First-principles data

V2Tc2Si (space group I4/mmm) by r2SCAN → shear modulus 128 GPa, Young's modulus 329 GPa
ScAu3 (space group I4/mmm) by r2SCAN → shear modulus 38 GPa, Young's modulus 104 GPa
HfTi4N4 (space group I4/m) by r2SCAN → shear modulus 141 GPa, Young's modulus 355 GPa
BeSiP2 (space group Pna21) by r2SCAN+rVV10 → shear modulus 75 GPa, Young's modulus 180 GPa
Hg2OCl2 (space group P-1) by r2SCAN+D4 → shear modulus 6 GPa, Young's modulus 17 GPa
LiNb14O15 (space group Pmmm) by r2SCAN → shear modulus 136 GPa, Young's modulus 343 GPa
ordered CoGa0.75Al0.25 (space group I4/mmm) by r2SCAN → shear modulus 99 GPa, Young's modulus 252 GPa
Zr2TeO6 (space group P21/c) by r2SCAN → shear modulus 44 GPa, Young's modulus 116 GPa
PtCuZn2 (space group I4/mmm) by r2SCAN → shear modulus 56 GPa, Young's modulus 151 GPa
indium arsenate (InAsO4) (space group P21/c) by r2SCAN+rVV10 → shear modulus 31 GPa, Young's modulus 78 GPa
Y3GeN2 (space group P63/mmc) by r2SCAN → shear modulus 82 GPa, Young's modulus 203 GPa
Ti2AuN MAX phase by r2SCAN → shear modulus 86 GPa, Young's modulus 224 GPa